GaZn2LiSe4 (space group I-42m), (110)-oriented surface; r2SCAN+rVV10; surface energy: 0.6 J/m²
NbSnO3 (space group R3m); r2SCAN+rVV10; calculated band gap: 0.0 eV
Al4Pt3Mn4 (space group P4/mmm); r²SCAN; largest atomic moment: 3.91 μB; magnetisation: 0.00 T; size of the spin polarisation at Fermi level: 0.00 %; lead of parallel spins over the best other order: -112.6 meV per magnetic atom
SiTe3 (space group Cc); r2SCAN+rVV10; volume: 34 Å³ per atom
Ti2K3Cs2F13 (space group Cm); r²SCAN; formation energy: -3.4 eV per atom
Y2Ba3P4 (space group C2/m); r²SCAN; formation energy: -1.4 eV per atom
TiY2S5 (space group Pnma), non-spin-polarized; r2SCAN+rVV10; volume: 19 Å³ per atom
Mn3Cu2Se4 (space group P-43m); r²SCAN; shear modulus: 18 GPa; Young's modulus: 49 GPa
La2Te3 (space group I-42d); r2SCAN+rVV10; volume: 34 Å³ per atom
MoLuGe (space group P4/nmm); r²SCAN; magnetic moment: 0.1 μB per atom
Ni4Co5C (space group Immm); r²SCAN; formation energy: 0.1 eV per atom
chalcopyrite BeCN2 (space group I-42d), compare: structure; RPBE; volume in RPBE: 6.30 Å³ per atom; formation energy in RPBE: -0.176 eV per atom
TaMn2Fe6 (space group I41/amd); r²SCAN; formation energy: 0.0 eV per atom
MnLiSiO4 (space group Pc); HSE; calculated least direct gap: 2.77 eV; density: 2.94 g/cm³; energy above competing phases: 163 meV/atom
Zn3N2 (space group P63/mmc); r²SCAN; density: 6.40 g/cm³; cohesive energy: 2.81 eV/atom; states at Fermi level: 0.004 per eV per atom; vs experiment: Zn3N2 (cubic D5_3 type, Ia-3): density 6.22 g/cm³
CuO (space group P42/mmc); r2SCAN+U+rVV10; density: 6.18 g/cm³; energy above competing phases: 14 meV/atom; vs experiment: CuO (tenorite, C2/c): density 6.5 g/cm³ (mineral specific gravity)
Cs4CuSb3 (space group P21); r²SCAN; magnetic moment: 0.0 μB per atom
CrXeF6 (space group P21/c); r2SCAN+U+rVV10; volume: 16 Å³ per atom
GaMn4Ge (space group P4/nmm), (111)-oriented surface; r²SCAN; surface energy: 1.4 J/m²
Nd2PdPb (space group P42/mnm); r²SCAN; formation energy: -0.7 eV per atom
Mn12Nb2Ti3Lu (space group Cm); r²SCAN; formation energy: 0.0 eV per atom
CoTa (space group Pm-3m), non-spin-polarized; r²SCAN; calculated band gap: 0.0 eV
V2PdMgO6 (space group P1); r2SCAN+U; formation energy: -2.2 eV per atom
FeAs3 (space group Im-3); r²SCAN; shear modulus: 78 GPa; Young's modulus: 188 GPa
Mn8Si (space group P21/m); r²SCAN; magnetic moment: 0.1 μB per atom
Nb2CoPd9 (space group I4/mmm); r²SCAN; bulk modulus: 199 GPa
Zn2PdRh (space group P4/mmm); r²SCAN; magnetic moment: 0.0 μB per atom
Be7Mg5As8 (space group P-42m); diffusion Monte Carlo on cohesion (with LDA's fixed nodes, against r2SCAN+rVV10); correction by diffusion Monte Carlo to the cohesive energy: -0.34 eV per atom
MnFe4B2P (space group I4/mcm); r²SCAN; shear modulus: 121 GPa; Young's modulus: 301 GPa
Al2MnMgO6 (space group R-3); r²SCAN; shear modulus: 139 GPa; Young's modulus: 347 GPa
TiNaK2F6 (space group Immm); r2SCAN+U; density: 2.99 g/cm³; energy above competing phases: -26 meV/atom
Ga2Sr2Te5 (space group Cc); r²SCAN; formation energy: -1.1 eV per atom